Calculated properties

(101) surface of α-cristobalite SiO2 with 4.9 Q³ silanols/nm², band of the O-H stretch of weakly hydrogen-bonded OH bonded to Si (the higher in wavenumber of 2 such; 2 modes per cell) at the reacting site before the step O-H* + Hf(MeCp)2Me(OMe) → O-Hf(MeCp)2Me* + MeOH, 1.6 nm² supercell by PBEsol (remark: not checked against measurements) → out-of-plane IR intensity per cell 4.4 km/mol